{"formula": "AgIn6Sb", "sg": "P4/mmm", "xc": "DFT (r2SCAN)", "DOS near E_F (about ±0.2 eV) [states/eV per atom]": 0.434}
{"formula": "Ga4AlBAs6", "sg": "P3m1", "xc": "SCAN", "atomic volume [Å³/atom]": 21.3}